First-principles data

DFT (r2SCAN) gives low quartz (SiO$_{2}$) a bulk modulus of 38 GPa. Experiment gives SiO2 (P3121) a bulk modulus of 36.5 GPa (quartz). DFT (r2SCAN) gives the (21-30) surface of hcp Fe [#194] (remark: perhaps lowered by a distortion) a surface energy of 1.83 J/m2. When Fe (phase not stated) is measured, the mean surface energy is 2.1 J/m² (generally measured just below melting point). DFT (r2SCAN) gives ZrWSi [Pnma] a density of 9.97 g/cm³, an energy above competing phases of -26 meV/atom, a cohesive energy of 6.79 eV/atom and a states at Fermi level of 0.36 per eV per atom. DFT (r2SCAN) predicts that rhombohedral Sn$_{6}$Co$_{3}$NiTe$_{6}$ [#148] (remark: the magnetic order is undecided) has a largest atomic moment of 0.30 μB, a magnetisation of 0.03 T, a size of the spin polarisation at Fermi level of 66 % and a lead of parallel spins over the best other order of 3 meV per magnetic atom. DFT (r2SCAN) gives rhombohedral Pt$_{3}$Mg$_{2}$O$_{8}$ [#166] a volume of 11.8 Å³/atom. hybrid DFT (HSE06) predicts that Al18AsN17 [Fmm2] has a theoretical band gap of 2.18 eV. DFT (r2SCAN) gives orthorhombic Pa$_{3}$SmNd$_{2}$O$_{12}$ [#74] a shear modulus of 76 GPa and a Young's modulus of 203 GPa. DFT (r2SCAN) gives tetragonal Bi$_{4}$Mo$_{26}$Rb [#123] a density of 9.74 g/cm³, an energy above competing phases of 76 meV/atom, a cohesive energy of 5.00 eV/atom and a states at Fermi level of 0.56 per eV per atom. r2SCAN+rVV10 gives orthorhombic Cu$_{3}$BS$_{3}$ [#62] a magnetic moment of 0.00 μB/atom. DFT (r2SCAN) predicts that NaNbN2 [P3121] has a theoretical band gap of 2.29 eV. DFT (r2SCAN) gives hexagonal W$_{3}$C$_{2}$ [#194] a magnetic moment of 0.00 μB/atom. DFT (r2SCAN) predicts that tetragonal Bi$_{2}$MnGd [#129] has a largest atomic moment of 7.18 μB, a magnetisation of 0.00 T, a size of the spin polarisation at Fermi level of 0.00 % and a lead of parallel spins over the best other order of -58 meV per magnetic atom. DFT (r2SCAN) predicts that the (100) surface of β-PbO$_{2}$ [#136] has a surface energy of 0.95 J/m2. r2SCAN+rVV10 predicts that Cr$_{2}$Sr$_{3}$Ge$_{3}$O$_{12}$ garnet has a volume of 12.3 Å³/atom. DFT (r2SCAN) gives the (111) surface of orthorhombic AlGaZnNb [#47] a work function of 4.55 eV. DFT (r2SCAN) predicts that trigonal SnLa$_{6}$Ge$_{2}$S$_{14}$ [#143] has a bulk modulus of 64 GPa.